compound	symmetry	theory	remark	average electron effective mass [m_e]
ordered LiIn0.5Ga0.5Te2	I-4	r²SCAN+D3(BJ)-ATM	doubtful	0.27